When the oxygen vacancy near the interface of nitridation-treated SiO2 on the polar surfaces of 4H-SiC (0.9 Å into the amorphous SiO2 from interface 1, the Si face, (0001), of 4H-SiC against nitrided SiO2, at a site bonded to 2 Si) is calculated with HSE (remark: one site in one model; a metastable level; this method missed its lab check), the trap energy ET − EV for the +1/0 transition, with respect to the a-SiO2 valence band is 2.59 eV and the separation between the amorphous SiO2 conduction-band edge and the +1/0 trap level, EC − Et is 4.89 eV.